DFT results

PBEsol run on CuIn2PSe2 in I-4m2 finished: lowest q = 0 optical phonon frequency ν_opt (minus sign if imaginary) = 48.77 cm⁻¹
PET-OMat-S (machine-learned potential) run on Y-Ag-Al compound YAg3Al2 in Cmmm finished: lowest q = 0 optical phonon frequency ν_opt (minus sign if imaginary) = 47.80 cm⁻¹
MACE-MPA-0 (machine-learned potential) run on MnFe2Pt2Pd5 in P4/mmm finished: lowest q = 0 optical phonon frequency ν_opt (minus sign if imaginary) = 42.31 cm⁻¹
r2SCAN run on TaSSe, sheet, +1% uniaxial strain along a shortest lattice vector finished: lowest q = 0 optical phonon frequency ν_opt (minus sign if imaginary) = 160.2 cm⁻¹
MACE-MPA-0 (machine-learned potential) run on Ge2Ru3Si2Zr in Pm finished: lowest q = 0 optical phonon frequency ν_opt (minus sign if imaginary) = 84.50 cm⁻¹
PET-MAD-S 1.6 (machine-learned potential) run on Mg-Hf-Ti-Ag compound MgHfTiAg in P4mm finished: lowest q = 0 optical phonon frequency ν_opt (minus sign if imaginary) = 92.30 cm⁻¹
HSE06+D3(BJ) run on C26H10F4S4 in P21/c finished: lowest q = 0 optical phonon frequency ν_opt (minus sign if imaginary) = 19.60 cm⁻¹
PET-OMat-S (machine-learned potential) run on Al3As2In3P4 in P3m1 finished: lowest q = 0 optical phonon frequency ν_opt (minus sign if imaginary) = 34.77 cm⁻¹
PBEsol run on lanthanum aluminum titanium oxide La3Al15Ti5O37 in Cc finished: lowest q = 0 optical phonon frequency ν_opt (minus sign if imaginary) = 56.53 cm⁻¹
PET-OMat-S (machine-learned potential) run on Ta-Mn-Pd compound Ta2MnPd9 in P4/mmm finished: lowest q = 0 optical phonon frequency ν_opt (minus sign if imaginary) = 65.60 cm⁻¹
PBEsol run on B2CU in R-3m finished: lowest q = 0 optical phonon frequency ν_opt (minus sign if imaginary) = 97.78 cm⁻¹
HSE06 run on Ti-Pt-Al compound TiPt2Al in P4/mmm finished: lowest q = 0 optical phonon frequency ν_opt (minus sign if imaginary) = 79.97 cm⁻¹
r2SCAN run on Ti5In3 in Cmmm finished: lowest q = 0 optical phonon frequency ν_opt (minus sign if imaginary) = 91.07 cm⁻¹
r2SCAN+D3(BJ) run on C4H7BrINS2 in Cc, at 3 GPa finished: lowest q = 0 optical phonon frequency ν_opt (minus sign if imaginary) = 45.03 cm⁻¹
PBEsol run on Ni-Cu-Al compound NiCu3Al in I4mm finished: lowest q = 0 optical phonon frequency ν_opt (minus sign if imaginary) = 148.5 cm⁻¹
MACE-MPA-0 (machine-learned potential) run on Ba-Pd-Ag compound Ba2Pd2Ag in C2/c finished: lowest q = 0 optical phonon frequency ν_opt (minus sign if imaginary) = 49.36 cm⁻¹
PBEsol run on CsFI in I4/mmm finished: lowest q = 0 optical phonon frequency ν_opt (minus sign if imaginary) = 31.81 cm⁻¹, one-third of the trace of the high-frequency dielectric tensor = 3.241, long-wavelength index of refraction (isotropic average) = 1.800
HSE06+D3 run on carbon bisulfide in Pnma, at 0.5 GPa finished: lowest q = 0 optical phonon frequency ν_opt (minus sign if imaginary) = 27.90 cm⁻¹
PET-OMat-S+D3(BJ) (machine-learned potential) run on C3H20N4O10 in Fmm2, at 4 GPa finished: lowest q = 0 optical phonon frequency ν_opt (minus sign if imaginary) = -97.30 cm⁻¹
MACE-MPA-0 (machine-learned potential) run on Al-Cu compound Al3Cu4 in I4/mmm finished: lowest q = 0 optical phonon frequency ν_opt (minus sign if imaginary) = 100.5 cm⁻¹
PET-OMat-S+D3(BJ) (machine-learned potential) run on As4Ni2Pd2TiZr2 in Pm finished: lowest q = 0 optical phonon frequency ν_opt (minus sign if imaginary) = 86.77 cm⁻¹
PET-OMAD-S (machine-learned potential) run on Cd3Lu4Ga in P4/mmm finished: lowest q = 0 optical phonon frequency ν_opt (minus sign if imaginary) = 45.28 cm⁻¹
PET-MAD-S 1.6 (machine-learned potential) run on GeSc5Te4 in I4/m finished: lowest q = 0 optical phonon frequency ν_opt (minus sign if imaginary) = 61.03 cm⁻¹
r2SCAN run on strontium barium oxide Sr4BaO5 in I4/m finished: lowest q = 0 optical phonon frequency ν_opt (minus sign if imaginary) = 103.4 cm⁻¹
SevenNet-0 (machine-learned potential) run on lithium barium niobium oxide Li2BaNb2O7 in I4/mmm finished: lowest q = 0 optical phonon frequency ν_opt (minus sign if imaginary) = -89.07 cm⁻¹
CHGNet 0.3.0 (machine-learned potential) run on Pb2CuWO6 in C2/m finished: lowest q = 0 optical phonon frequency ν_opt (minus sign if imaginary) = -76.26 cm⁻¹
EAM (force field) run on Mo-Pt-Co compound MoPt3Co2 in P-6m2 finished: lowest q = 0 optical phonon frequency ν_opt (minus sign if imaginary) = 36.74 cm⁻¹
PET-MAD-S 1.6 (machine-learned potential) run on HfW3N4 in C2/m finished: lowest q = 0 optical phonon frequency ν_opt (minus sign if imaginary) = 110.2 cm⁻¹
PET-OMAD-S (machine-learned potential) run on Pd2AuTe6 in P-31m finished: lowest q = 0 optical phonon frequency ν_opt (minus sign if imaginary) = 44.85 cm⁻¹
PET-OMat-S (machine-learned potential) run on Ba-Ru-Ni compound BaRu3Ni2 in P6/mmm finished: lowest q = 0 optical phonon frequency ν_opt (minus sign if imaginary) = -86.73 cm⁻¹
PET-MAD-S 1.6 (machine-learned potential) run on Zr2TiMoN4 in P2/m finished: lowest q = 0 optical phonon frequency ν_opt (minus sign if imaginary) = -187.4 cm⁻¹
SevenNet-l3i5 (machine-learned potential) run on niobium vanadium indium carbide NbVInC in P-3m1 finished: lowest q = 0 optical phonon frequency ν_opt (minus sign if imaginary) = 60.79 cm⁻¹